Calculated properties

Q: What does DFT-r2SCAN give for monoclinic Au2 C1 Y6 in No. 14?
A: The maximum ρλ over the transport axes is 39.9 ×10⁻¹⁶ Ω m².